| formula | space group | case | theory | remark | surface formation energy [J/m^2] |
|---|---|---|---|---|---|
| CsF2(001) | I4/mmm, #139 | 10.7 Å film | r2SCAN+SOC | - | 0.20 |
| CoNiAs(110) | F-43m, #216 | 3.8 Å film | HSE03 | doubtful: it includes the strain energy of another functional's geometry | 1.40 |
| Mg5Y | P4/mmm | (101) surface, 13.3 Å film | LDA | - | 0.96 |
| ScCo2BSi(100) | I4mm, #107 | 3.6 Å film | PBEsol | - | 2.65 |
| zinc diphosphide(100) | Pna21, #33 | 9.2 Å film | PBEsol+D3(BJ) | - | 0.94 |
| Ti2InN | P63/mmc | (11-20) surface, 7.6 Å film | PBEsol | - | 2.03 |
| InGaBP3(010) | Cm, #8 | 3.7 Å film | LDA | doubtful: it includes the strain energy of another functional's geometry | 0.70 |
| La3AuAg3(100) | Imm2, #44 | 9.3 Å film | PET-OMat-S (machine-learned potential) | - | 0.73 |
| Cu3Al4(11-20) | R-3m, #166 | 5.6 Å film | r2SCAN+D3(BJ) | - | 1.56 |
| MgLaSn(001) | I4/mmm, #139 | 8.2 Å film | PET-OMat-S (machine-learned potential) | - | 0.50 |
| ScInO(10-11) | R-3m, #166 | 11.8 Å film | MACE-MPA-0 (machine-learned potential) | - | 0.66 |
| Mg4Pt2PdAg(11-20) | R-3m, #166 | 4.5 Å film | HSE06 | doubtful: it includes the strain energy of another functional's geometry | 1.07 |
| Y2PbTe4(001) | C2/m, #12 | 20.4 Å film | r2SCAN | doubtful: it includes the strain energy of another functional's geometry | 0.72 |
| Hf3PTe3(010) | P21/m, #11 | 9.6 Å film | HSE06 | doubtful: it includes the strain energy of another functional's geometry | 1.00 |
| Co2PtNi2Al5(110) | P4/mmm, #123 | 6.0 Å film | HSE06 | doubtful: it includes the strain energy of another functional's geometry | 2.00 |
| TaCo4Al3(100) | I4/mmm, #139 | 6.1 Å film | PBEsol | - | 2.30 |
| TiRuO3(100) | P21/m, #11 | 10.4 Å film | PBEsol+U | doubtful: it includes the strain energy of another functional's geometry | 1.28 |
| Sc2HfGe2(100) | P4/mbm, #127 | 3.6 Å film | PBEsol | - | 1.98 |
| Ag2Nb3Se6Te(010) | Amm2, #38 | 5.1 Å film | r2SCAN | - | 0.87 |
| Au2InSn | Pmmn | (100) surface, 4.2 Å film | PBEsol | - | 0.71 |
| Ga5NAs4(100) | Imm2, #44 | 3.8 Å film | LDA | doubtful: it includes the strain energy of another functional's geometry | 0.67 |
| Pb4SnSe4Te(11-20) | R-3m, #166 | 6.5 Å film | r2SCAN | - | 0.50 |
| Cd5SSe3Te | R3m | (11-20) surface, 6.5 Å film | HSE06 | - | 0.31 |
| Sc5Ag4Zn | P4/mmm | (101) surface, 6.6 Å film | SOGGA | doubtful: it includes the strain energy of another functional's geometry | 1.60 |